HSE06@PBE predicts that As5Ga6P (Cm, monoclinic) (-3% (010) biaxial strain, out-of-plane dimension fixed) has a calculated smallest direct gap of 1.692 eV.
PBEsol+D3(BJ) predicts that LiSb3O4Br2 (Amm2) (on the lattice of LiSb3O4Cl2) has a calculated band gap of 1.43 eV.
PBEsol predicts that Ga2Ti (Cmmm, orthorhombic) has a crystallographic density Dx of 6.792 g/cc, a mean nearest-neighbour (NN) spacing of 2.652 angstrom, a cell parameter a of 3.846 angstrom, a length of lattice vector b of 12.10 angstrom, a cell length c of 3.936 angstrom and a mean distance between the gallium site and the 12 closest atoms of 2.786 angstrom.
revTPSS predicts that orthorhombic LiO5PV has a net magnetic moment μ of 0.12 Bohr magnetons per atom.
HSE06+D3 gives C6H14Fe2N4O4Se2 (P-1, triclinic) a cell volume per atom of 11.2 Å³ per atom.
r2SCAN gives Fe8V (I4/mmm, tetragonal) ((001)-plane biaxial strain: -0.75%) (remark: doubtful) a calculated band gap of 0.00 eV.
r2SCAN predicts that ruthenium dinitride (Pnnm, orthorhombic) has a near-Fermi-level density of states (DOS, window half-width ≈ 0.2 eV) of 0.366 states/eV per atom.
r2SCAN predicts that Ag2LiSbTe4 (I-42m) has a crystallographic density Dx of 5.331 g/cc, a mean nearest-neighbour (NN) spacing of 2.777 angstrom, a cell parameter a of 6.511 angstrom, a cell length c of 12.56 angstrom and a mean distance between the lithium site and the 4 closest atoms of 2.842 angstrom.
MACE-MPA-0 (machine-learned potential) gives LaAgAuGa2 (P4/nmm) a lowest q = 0 optical phonon frequency ν_opt (minus sign if imaginary) of 21.76 1/cm.
rev-vdW-DF2 predicts that HfSSe (P63mc, hexagonal) (+0.75% strain applied along the [1-100] axis) has a strain-induced change in total energy of 0.462 meV atom⁻¹ and an axial stress under uniaxial loading (tensile positive) of 0.908 GPa.
r2SCAN predicts that Ag2BGaSe4 (Ama2, orthorhombic) (remark: doubtful: it includes the strain energy of another functional's geometry) has a formation energy of -0.25 eV/atom.
N12-SX predicts that C6H8B2O4 (P-1, triclinic) ((010)-plane biaxial strain: +2.4%) has a calculated smallest direct gap of 4.458 eV.
BEEF-vdW gives CuLa4PdZn2 (P-6m2, hexagonal) a near-Fermi-level density of states (DOS, window half-width ≈ 0.2 eV) of 1.250 states/eV per atom.
HSE06 predicts that ordered In0.375Ga0.125Al0.5Sb0.125As0.875 (Pm, monoclinic) ((100)-plane biaxial strain: +1.2%) has a calculated band gap of 0.75 eV.
BLYP gives OPbSe2Si (P212121, orthorhombic) an average electron effective mass of 0.65 m_0.
PBEsol gives Bi2O6Te (Cmce, orthorhombic) a cell parameter a of 5.388 angstrom, a length of lattice vector b of 16.57 angstrom, a cell length c of 5.406 angstrom, a crystallographic density Dx of 8.830 g/cc and a mean nearest-neighbour (NN) spacing of 2.073 angstrom.
r2SCAN gives MoO2V (R-3m, rhombohedral) a formation energy of -1.68 eV/atom.
r²SCAN+SOC predicts that AlYZn (P63/mmc, hexagonal) has a cell volume per atom of 20.6 Å³ per atom.
PBEsol gives Co2Pt7 (P-31m, trigonal) a crystallographic density Dx of 19.26 g/cc, a mean nearest-neighbour (NN) spacing of 2.654 angstrom, a cell parameter a of 4.714 angstrom, a cell length c of 6.647 angstrom and a mean distance between the platinum site and the 12 closest atoms of 2.729 angstrom.
r2SCAN predicts that Sr2AgO2I (R-3m) has a direction-averaged hole mass mh (harmonic mean) of 0.729 m_0 and a median energy of optical excitations of 7.213 eV.
PET-OMat-S (machine-learned potential) gives Bi5InMg2 (I4/mmm, tetragonal) (remark: doubtful: it relaxed to a cell whose proportions differ from the given one's by over 8%; without LO-TO splitting) an ω_max(Γ) of 112 1/cm.
PET-OMat-S (machine-learned potential) gives CoIn3Ni4 (P4/mmm, tetragonal) (remark: without LO-TO splitting) an ω_max(Γ) of 238 1/cm.
PBE0 gives C8H6F4 (P-1, triclinic) a calculated smallest direct gap of 5.764 eV.
rev-vdW-DF2 predicts that ordered Sn0.625Ge0.375O (P4mm, tetragonal) ((001)-plane biaxial strain: -1.2%) has a cell parameter a of 3.711 angstrom, a cell length c of 18.89 angstrom, a crystallographic density Dx of 5.997 g/cc, a mean nearest-neighbour (NN) spacing of 2.152 angstrom, a shortest Sn nearest-neighbour distance of 2.206 angstrom and a maximum first-shell bond length around tin of 2.221 angstrom.
SevenNet-l3i5 (machine-learned potential) predicts that GeRh5 (C2/m, monoclinic) (P = 6 GPa) has a cell volume per atom of 14.0 Å³ per atom.
PBEsol predicts that ZrPd6Ga (Amm2) (remark: doubtful: it relaxed to a cell whose proportions differ from the given one's by over 8%) has a cell volume per atom of 15.0 Å³ per atom.
EAM (force field) gives FeNiPt6 (P4/mmm, tetragonal) ((001)-plane biaxial strain: -2%) a strain-induced change in total energy of 9.178 meV atom⁻¹ and an average in-plane stress (tensile positive) of -5.350 GPa.
r2SCAN gives AuVS2 (R-3m) (at 15 GPa) a cell parameter a of 3.051 angstrom, a cell length c of 22.46 angstrom, a crystallographic density Dx of 8.586 g/cc and a mean nearest-neighbour (NN) spacing of 2.284 angstrom.
r2SCAN gives Fe5NiPd3Pt (P4mm, tetragonal) ((100)-plane biaxial strain: -1.5%) a near-Fermi-level density of states (DOS, window half-width ≈ 0.2 eV) of 0.609 states/eV per atom, a near-EF spin polarization of -57.94 % and a maximum local spin moment of 3.115 μB.
PET-OMat-S (machine-learned potential) gives Nb3Ta2Ti2 (R-3m, rhombohedral) a G_VRH of 18.96 GPa, an isotropic Young's modulus in the Voigt–Reuss–Hill (VRH) scheme of 54.53 GPa, an elastic stiffness c11 of 172.4 GPa, an elastic stiffness c12 of 131.4 GPa, an elastic stiffness c13 of 137.3 GPa and an elastic stiffness c33 of 168.4 GPa.
HSE06 predicts that Zr2Mo3WO16 (P1) (+1% biaxial strain in the (001) plane) has a calculated smallest direct gap of 4.479 eV.
LDA gives Cd2PbSe4Sn (Pmmm, orthorhombic) a near-Fermi-level density of states (DOS, window half-width ≈ 0.4 eV) of 0.180 states/eV per atom.